Task: estimate the HSE result for an B atom at an interstitial site inside a suspended 1T-PtSe2 monolayer (remark: not checked against measurements).
Answer: binding energy of the free neutral atom to the sheet (positive if bound) 4.87 eV

Q: What does r2SCAN+rVV10 give for In adsorbed on free-standing single-layer GaS (remark: not checked against measurements)?
A: The binding energy of the free neutral atom to the sheet (positive if bound) is 0.82 eV.

Q: What does r2SCAN+rVV10 give for a lone Ni adatom on free-standing phosphorene-like (puckered) monolayer SnS (remark: the same atoms are lower as another defect; not checked against measurements)?
A: The binding energy of the free neutral atom to the sheet (positive if bound) is 3.47 eV.

Q: What does rev-vdW-DF2 give for a single F adatom on a free-standing 2H-WS2 monolayer biaxially strained by −2% (compressive) (remark: not checked against measurements)?
A: The binding energy of the free neutral atom to the sheet (positive if bound) is 1.65 eV.

Q: What does HSE give for Si atom adsorbed on the surface of a freestanding 1T-HfS2 monolayer (remark: depends on the cell's size; not checked against measurements)?
A: The binding energy of the free neutral atom to the sheet (positive if bound) is 1.99 eV.

Task: estimate the rev-vdW-DF2 result for Cl adsorbed on free-standing single-layer BiOCl (remark: not checked against measurements).
Answer: binding energy of the free neutral atom to the sheet (positive if bound) 0.58 eV

Task: estimate the HSE result for an adatom of Pt on free-standing monolayer 1T-ZrSe2 (remark: not checked against measurements).
Answer: binding energy of the free neutral atom to the sheet (positive if bound) 4.26 eV

Task: estimate the HSE result for a lone Al adatom on free-standing phosphorene-like (puckered) monolayer GeS (remark: the same atoms are lower as another defect; not checked against measurements).
Answer: binding energy of the free neutral atom to the sheet (positive if bound) 1.65 eV

Q: What does r2SCAN+rVV10 give for an adatom of Cl on free-standing monolayer ZrNCl (β) (remark: not checked against measurements)?
A: The binding energy of the free neutral atom to the sheet (positive if bound) is 0.27 eV.